First-principles data

When Eu6TaO12 in R-3, no. 148 is calculated with r2SCAN, the E_f is -3.14 eV atom⁻¹.
We ran r2SCAN on BaPb2F6 in C2/m, no. 12 and found that its energy above the convex hull is 101 meV/atom, its crystal binding energy relative to isolated atoms is 4.44 eV atom⁻¹, its theoretical density is 5.55 g/cc and its ΔEf with SOC is -2.916 eV atom⁻¹.
When Rb2LiAmBr6 in Fm-3m, no. 225 is calculated with r2SCAN+rVV10, the Am spin moment magnitude (with SOC) is 5.62 Bohr magnetons and the net spin moment μS from a spin-orbit calculation is 5.84 μB per formula unit.
When La2HfCo9 in R-3m is calculated with r2SCAN, the net spin moment is 0.96 μ_B/atom.
When HfCo2Si2 in I4/mmm, no. 139 is calculated with r2SCAN (remark: metallic, and in good metals electrons carry most of the heat), the Wiedemann–Franz estimate of κe at T = 300 K is 60 W/m·K, the bulk modulus divided by modulus of rigidity is 1.68, the compressional wave velocity is 6.44 km/s, the shear-wave speed cs is 3.71 km/s, the average acoustic velocity is 4.12 km/s, the Debye temperature is 520 K and the theoretical minimum κL is 1.4 W/m·K.
We ran r2SCAN+rVV10 on CH6MnN10 in P21/c and found that its electron effective mass me* at 3° from a is 1.4 m0, its me* (3° from c*) is 5.8 m0 and its b-axis electron effective mass is 6.9 m0.
When C12H11BrN2O in P-1 is calculated with r2SCAN+rVV10, the electron DOS mass mde is 6.3 m0, the 300 K effective density of conduction-band states NC is 4e+20 cm^-3, the E_CB2 − E_CB1 is 0.06 eV, the mh is 5.9 m0, the hole DOS mass mdh is 6.5 m0 and the Nv at 300 K is 4.2e+20 cm^-3.
We ran r2SCAN on Ta5W4Zn in P4/mmm (remark: metallic, and in good metals electrons carry most of the heat) and found that its bulk modulus divided by modulus of rigidity is 3.22, its compressional wave velocity is 4.41 km/s, its shear-wave speed cs is 2.07 km/s, its average acoustic velocity is 2.32 km/s, its Debye temperature is 271 K and its theoretical minimum κL is 0.73 W/m·K.
When La3Au7Ga4 in C2/m is calculated with r2SCAN, the E_f is -0.71 eV atom⁻¹.
When C20H19N in P-1, no. 2 is calculated with r2SCAN+rVV10 shifted to the HSE06 gap, the index of refraction at 589 nm for light polarized 55° from the c-axis is 1.68, the index of refraction at 589 nm for light polarized 36° from the c-axis is 1.84 and the index of refraction at 31° to the b-axis for a wavelength of 589 nm is 2.15.
We ran HSE06 on La2YP3 in I4/mmm, no. 139 and found that its theoretical energy band gap is 0.00 eV.
We ran r2SCAN shifted to the HSE06 gap on Cs3Rb2CeF9 in P-3m1 and found that its direct optical absorption onset E_onset at 1 μm⁻¹ is 4.44 eV, its theoretical E_onset − Eg is 0.63 eV, its direct optical absorption onset E_onset at 10 μm⁻¹ is 6.11 eV, its α_dir(589 nm) is 0.00 per μm and its limiting efficiency of a 0.5-micrometre-thick solar cell based on the direct absorption spectrum is 0.0 %.
We ran r2SCAN+rVV10 on La2CoNi in R3m and found that its E_f is -0.06 eV atom⁻¹.
We ran GW (G0W0@r2SCAN) on SrNb6O16 in Amm2, no. 38 and found that its theoretical energy band gap is 3.17 eV.
We ran r2SCAN on Hf4Fe5Al in P4/mmm, no. 123 and found that its average interband dielectric loss factor ε″ over the 800–2500 nm band is 33.
When Li3HoSb2 in P-3m1, no. 164 is calculated with r2SCAN, the elastic modulus c11 is 105 GPa, the elastic modulus c12 is 20.0 GPa, the elastic modulus c13 is 20.6 GPa, the elastic modulus c33 is 94.5 GPa, the elastic modulus c44 is 38.3 GPa and the elastic modulus c14 is -16.3 GPa.
We ran r2SCAN on TiPdPt4 in Cmmm, no. 65 and found that its reflectance at 450 nm is 64 %, its reflectance at 550 nm is 68 %, its reflectance at 633 nm is 65 % and its reflectance at 650 nm is 64 %.
When NbIrIn in P-62m is calculated with r2SCAN, the colour parameter L* is 81, the a* is -2, the CIE b* is 3 and the chroma C* is 4.
When Sr2PdCu3Ge4 in P-4m2, no. 115 is calculated with r2SCAN, the reflectance at 450 nm is 32 %, the reflectance at 550 nm is 65 %, the reflectance at 633 nm is 70 % and the reflectance at 650 nm is 71 %.
When FeNi2Pd8 in C2/m, no. 12 is calculated with r2SCAN, the mean atomic volume is 14.1 Å³/atom.
When Ti2Ir5Si in Pbam is calculated with r2SCAN, the E_f is -0.91 eV atom⁻¹.
When SiBiP in Cc is calculated with r2SCAN+rVV10, the reflectance at 450 nm is 43 %, the reflectance at 550 nm is 36 %, the reflectance at 633 nm is 30 % and the reflectance at 650 nm is 29 %.
When K2CeMnO4 in P2/m, no. 10 is calculated with r2SCAN+U, the hole effective mass mh* at 3° to the [10−1] axis is 3.4 m0, the effective mass of holes in the b direction is 7.4 m0 and the hole effective mass mh* at 10° to the [101] axis is 17 m0.
We ran r2SCAN on Ta8Zn in I4/mmm and found that its elastic modulus c11 is 237 GPa, its elastic modulus c12 is 192 GPa, its elastic modulus c13 is 152 GPa, its elastic modulus c33 is 261 GPa, its elastic modulus c44 is 76.9 GPa and its elastic modulus c66 is 68.3 GPa.
We ran r2SCAN shifted to the HSE06 gap on LiCaAs in Pnma, no. 62 and found that its n∞ is 2.78, its high-frequency dielectric constant is 7.72, its refractive index at 589 nm is 3.19, its optical anisotropy Δn in the long-wavelength limit is 0.035, its Δn at 589 nm is 0.056 and its direct optical absorption onset E_onset at 1 μm⁻¹ is 2.37 eV.
We ran r2SCAN+rVV10 on HfP2S6 in Fdd2, no. 43 and found that its conduction-band effective mass is 1.80 m0.
We ran r2SCAN on Ba3Ga2Al4 in P-6m2, no. 187 and found that its plasma frequency is 1.67 eV, its root-mean-square Fermi velocity is 2.67 ×10⁵ m/s, its interconnect figure of merit ρλ is 56.2 ×10⁻¹⁶ Ω m², its smallest principal plasma frequency is 0.56 eV, its ωp,max is 2.01 eV and its ρλ along the most favorable axis is 39.9 ×10⁻¹⁶ Ω m².
We ran r2SCAN+rVV10 shifted to the HSE06 gap on C29H28O4 in I-4, no. 82 and found that its direct optical absorption onset E_onset at 1 μm⁻¹ is 4.82 eV, its theoretical E_onset − Eg is 0.01 eV, its direct optical absorption onset E_onset at 10 μm⁻¹ is 4.98 eV, its α_dir(589 nm) is 0.00 per μm and its limiting efficiency of a 0.5-micrometre-thick solar cell based on the direct absorption spectrum is 0.0 %.
When Sr2Pd4SnAs3 in P-4m2, no. 115 is calculated with r2SCAN, the reflectance at 450 nm is 22 %, the reflectance at 550 nm is 54 %, the reflectance at 633 nm is 61 % and the reflectance at 650 nm is 62 %.
When Sr8Ga2Ge in C2/m, no. 12 is calculated with r2SCAN, the Fermi-level density of states is 0.39 per eV per atom.
When Sr5Ca5Sb6 in Amm2, no. 38 is calculated with r2SCAN+rVV10, the shear modulus of elasticity is 26.4 GPa, the Young modulus is 64.2 GPa, the Poisson ratio (ν) is 0.21, the theoretical density is 4.29 g/cc, the hydrostatic bulk modulus is 36.2 GPa and the elastic anisotropy index Aᵁ is 0.34.
When sorensenite (Na4Be2SnSi6O18·2H2O) is calculated with r2SCAN, the Si 3p electron count per atom (filled states) is 0.9, the occupied Si 3p band center relative to the valence band maximum is -4.38 eV, the O 2p electron count per atom (filled states) is 5.2 and the occupied O 2p band center relative to the valence band maximum is -2.64 eV.